DFT results

- Si3H8* → SiH3SiHSiH3* + H* on the Si-terminated NbSi2(10-12) surface with 7.8 CH3O/nm² preadsorbed, in-plane cell area 1.53 nm²: optB88-vdW//rev-vdW-DF2 (remark: the same calculation in rev-vdW-DF2 missed its lab check on clean surfaces' barriers; the surface itself rearranges; the layer rearranges into a higher form than its reference, and a lower one may exist; the barrier may be too low, as DFT didn't follow the whole path) E_a of the reverse step, with the products adsorbed apart as the reference 0.84 eV